Calculated properties

crystal	case	theory	remark	result
clean iridium (111) surface	reaction Ru(tmm)(CO)3 → Ru(tmm)(CO)2* + CO* (Ru(tmm)(CO)3 = tricarbonyl(trimethylenemethane)ruthenium), cell footprint 1.02 nm²	optB88-vdW//r2SCAN+rVV10	not checked against measurements	energy change from isolated reactants to adsorbed products, surface annealed -3.59 eV
clean ruthenium (0001) surface	reaction Si(OH)(OtBu)3 → C12H27O4Si* + H* (by O-H scission; Si(OH)(OtBu)3 = tris(tert-butoxy)(hydroxy)silane), cell footprint 1.01 nm²	r2SCAN+rVV10	not checked against measurements	energy change from isolated reactants to adsorbed products, surface annealed -2.84 eV
hydroxyl-covered α-Al<sub>2</sub>O<sub>3</sub>(0001) surface bearing 15.3 bridging OH groups nm⁻²	reaction O-H* + O-ZrCl3* → (O)2ZrCl2* + HCl (later ligand exchange; following O-H* + ZrCl4 → O-ZrCl3* + HCl; the grafted Zr is bonded to one O and two OH of the surface), cell cross-section 1.37 nm² parallel to the surface	RPBE//r2SCAN+rVV10	not checked against measurements; other bonds change too	energy of reaction to the separated products 1.30 eV; ΔE(ads. products), pre-desorption reaction energy 1.08 eV; energy of desorption of the gaseous product 0.21 eV
clean molybdenum (110) surface	reaction MoO2(acac)2 → C10H13MoO6* + H* (by C-H scission; MoO2(acac)2 = bis(acetylacetonato)dioxomolybdenum), cell footprint 1.54 nm²	r2SCAN+rVV10	not checked against measurements; other bonds change too	energy change from isolated reactants to adsorbed products, surface annealed -7.45 eV
SiH<sub>2</sub>CH<sub>2</sub>CHCH<sub>2</sub>(a) → CH<sub>2</sub>CHCH<sub>2</sub>(a) + SiH<sub>2</sub>(a), CoSi<sub>2</sub>(110), Co/Si termination	-	RPBE//rev-vdW-DF2	not checked against measurements	reaction energy E<sub>rxn</sub>, non-interacting separate adsorbates 0.31 eV
cyclo[CH(O)CH<sub>2</sub>CHCHCHCH]* → cyclo[CH(O)CHCHCHCHCH]* + H* on Rh(111)	-	r2SCAN+rVV10//rev-vdW-DF2	not checked against measurements; the slab's lower magnetic state isn't used	reaction energy E<sub>rxn</sub>, non-interacting separate adsorbates -0.57 eV
decomposition of adsorbed NH<sub>2</sub> to adsorbed NH and adsorbed H on the nitrogen-terminated (10-11) face of ε-TaN	-	RPBE//rev-vdW-DF2	not checked against measurements	reaction energy E<sub>rxn</sub>, non-interacting separate adsorbates -0.55 eV
amorphous SiO<sub>2</sub> with 4.1 OH/nm²	reaction O-H* + Mo(NtBu)2(NMe2)2 → O-Mo(NtBu)2(NMe2)* + HNMe2 (Mo(NtBu)2(NMe2)2 = bis(tert-butylimido)bis(dimethylamido)molybdenum) at a full inhibitor layer of acetic acid (bound by AcOH + OH* → C2H3O2* + H2O; 3.4 per nm²), cell footprint 1.45 nm²	optB88-vdW//r2SCAN+rVV10	not checked against measurements; one patch of a glass that a learned potential made; the slab has a lower form	reaction energy before product desorption, relative to the separated reactants -0.64 eV
NH<sub>2</sub>/NH-terminated amorphous Si<sub>3</sub>N<sub>4</sub> (4.3 NH<sub>2</sub>/nm², 4.3 NH/nm²)	reaction N-H* + BuCHCH2 → N-(BuCHCH2·H)* (BuCHCH2 = 1-hexene), cell footprint 1.16 nm²	rev-vdW-DF2//r2SCAN+rVV10	not checked against measurements; its edge-sharing tetrahedra may be unusually reactive; one patch of a glass that a learned potential made; the slab has a lower form	reaction energy before product desorption, relative to the separated reactants -0.96 eV
Si(100)-(2×1):H with one H on each dimer atom	etch step H(g) → H (on its neighbour Si), with none of the surface's bonds parted (the first reaction of H• near the Si-Si back bond of (*Si)2SiH2; once the site has reacted with 1 H2), simulation cell with a 1.18 nm² cross-section parallel to the surface	RPBE//r2SCAN+rVV10	not checked against measurements	reaction energy from the separated reactants to the product -0.68 eV
conversion of adsorbed Pt(CH<sub>3</sub>)<sub>2</sub> and adsorbed oxygen into adsorbed Pt(CH<sub>2</sub>)(CH<sub>3</sub>) and adsorbed OH on Pt(111)	-	RPBE//rev-vdW-DF2	this method puts whole depositions too far uphill	reaction energy E<sub>rxn</sub>, non-interacting separate adsorbates -0.19 eV
reaction Co(CH3NC(CH3)NCH2)(Me-amd)* → Co(Me-amd)* + CH3NC(CH3)NCH2* on Co(0001)	Me-amd: N,N'-dimethylacetamidinate	optB88-vdW//rev-vdW-DF2	this method puts whole depositions too far uphill	reaction energy E<sub>rxn</sub>, non-interacting separate adsorbates 0.00 eV
surface reaction Mo(HF)N(ads) → MoN(ads) + HF(ads) on Mo/N-terminated β-Mo<sub>2</sub>N(001)	-	optB88-vdW//rev-vdW-DF2	this method puts whole depositions too far uphill	reaction energy E<sub>rxn</sub>, non-interacting separate adsorbates 0.24 eV
hydrogenated amorphous silicon carbide (SiC:H) with 42% H (modelled as Si40C44H60)	reaction Si-H + NH3 → Si-NH2 + H2 of one molecule with one Si-H bond, at one 1.49 Å bond picked as typical, with the attacked Si bonded to 2 H and 2 C, and the leaving H to 1 Si	rev-vdW-DF2 on r2SCAN+rVV10 geometries	the same calculation in r2SCAN+rVV10 missed its lab check on reaction energies; the glass is a bond-switching model	reaction energy (relative to the gas-phase molecule and pristine glass, by-product in the gas phase, negative if exothermic) 0.00 eV
clean tungsten (110) surface	reaction HfCpCl3 → Hf(C5H5)Cl2* + Cl* (HfCpCl3 = trichloro(cyclopentadienyl)hafnium) at a full inhibitor layer of (dimethylamino)trimethylsilane (bound by SiMe3(NMe2) → SiC5H14N* + ½ H2; 2.0 per nm²), less one molecule per cell,, cell footprint 1.48 nm²	optB88-vdW//r2SCAN+rVV10	not checked against measurements	reaction energy before product desorption, relative to the separated reactants -2.78 eV
the reaction CuCl* + B* → Cu* + BCl* on Cu(111)	-	r2SCAN+rVV10//rev-vdW-DF2	this method puts whole depositions too far uphill	reaction energy E<sub>rxn</sub>, non-interacting separate adsorbates -0.73 eV
elementary step MoF<sub>5</sub>* + * → MoF<sub>4</sub>* + F* on Mo<sub>5</sub>Si<sub>3</sub>(110) with Si termination	-	optB88-vdW//rev-vdW-DF2	this method puts whole depositions too far uphill	reaction energy E<sub>rxn</sub>, non-interacting separate adsorbates -0.16 eV
reaction cyclo[C(CHC)CCCHCH]* → cyclo[CCCCHCH]* + CHC* on Al-terminated RuAl(100)	-	optB88-vdW//rev-vdW-DF2	not checked against measurements	reaction energy E<sub>rxn</sub>, non-interacting separate adsorbates 1.08 eV
surface reaction AlH<sub>2</sub>(CH<sub>3</sub>)_ads → AlH<sub>2</sub>_ads + CH<sub>3</sub>_ads on Al<sub>3</sub>Ta(110), Al termination	-	rev-vdW-DF2	this method puts whole depositions too far uphill	reaction energy E<sub>rxn</sub>, non-interacting separate adsorbates 0.79 eV
CH<sub>3</sub>N(CH)CH(a) → CH<sub>3</sub>NCH(a) + CH(a), RhAl(110), Al/Rh termination	-	rev-vdW-DF2	not checked against measurements	reaction energy E<sub>rxn</sub>, non-interacting separate adsorbates -0.17 eV
the reaction Ti(N(CH3)2)(NH3)* → Ti(NH3)* + N(CH3)2* on N/Ti-terminated TiN(100)	-	optB88-vdW//rev-vdW-DF2	this method puts whole depositions too far uphill	reaction energy E<sub>rxn</sub>, non-interacting separate adsorbates 1.31 eV